First-principles data

* hydroxylated m-ZrO₂(1̄11) at a bridging OH coverage of 4.5 nm⁻², Zr atom (in C9H17N2Zr; bonded to 2 N and 5 C, and to 2 O of the surface) of the adsorbed product of the step O-H* + ZrCp(NMe2)3 → O-Zr(C5H5)(NMe2)2* + HNMe2, coverage 0.75 per nm²: r2SCAN ΔSCF on r2SCAN+rVV10 geometries (remark: not checked against measurements; the product may have lower forms; less sure for a transition metal in a compound) core-level Zr 3d5/2 binding-energy shift (relative to Zr bonded to 3 N and 5 C in gaseous ZrCp(NMe2)3) 0.22 eV, initial-state part of the Zr 3d5/2 shift (relative to Zr bonded to 3 N and 5 C in gaseous ZrCp(NMe2)3) 1.14 eV, final-state (screening) part of the Zr 3d5/2 shift (relative to Zr bonded to 3 N and 5 C in gaseous ZrCp(NMe2)3) -0.92 eV